First-principles data

Compound	Symmetry	observed	Theory	Formation energy [eV/atom]
Y3WB7	Cmcm	-	r2SCAN meta-GGA	-0.64
Tl2GeO3	Cmc21	-	r2SCAN meta-GGA	-1.32
HoCu2Ge2	I4/mmm	-	r2SCAN meta-GGA	-0.54
Cu24Al7Pb	Imm2	-	DFT-LDA	-0.14
Ca3Al2O6	I4/mmm	Ca3Al2O6 (Pa-3): formation enthalpy = -857.5 kcal/mol (298 K)	r2SCAN meta-GGA	-3.26
FeGa8Si7O28	P1	-	PBE0	-2.32
NbPd9Cd2	P4/mmm	-	r2SCAN meta-GGA	-0.37
BiZnVO5	P21/c	-	HSE06 hybrid DFT	-1.85
Ag4Ta7VF48	P1	-	r²SCAN+D4	-3.02
Bi2FeGaO6	R3	-	r²SCAN+U	-1.63
La16VCu15Sb32	I-42m	-	r²SCAN+rVV10	-0.84
Mg15WSi16O48	Cm	-	r2SCAN meta-GGA	-2.73
AuGa2	Fm-3m	-	r2SCAN meta-GGA	-0.22
MnCu3	Pm-3m	-	r2SCAN meta-GGA	0.01
ThOSe	P4/nmm	-	optB86b-vdW	-3.06
GdMgAu	P-62m	-	r2SCAN meta-GGA	-0.69
Ba4Nb2O9	P321	-	HSE06 hybrid DFT	-3.00
CaMnC	P42/nnm	-	r²SCAN+rVV10	0.04
Pr5Eu	Cmmm	-	r2SCAN meta-GGA	0.01
Ag8Os(BC2N2)(BC4N4)7(CN)N	P1	-	r2SCAN meta-GGA	0.35
AlSi28C3	I-43m	-	r2SCAN meta-GGA	0.15
Np2Ni3P4	P-4m2	-	r2SCAN meta-GGA	-1.03
LuTiSi	P4/nmm	-	r2SCAN meta-GGA	-0.73
Ca2PaP3	C2/m	-	r2SCAN meta-GGA	-1.48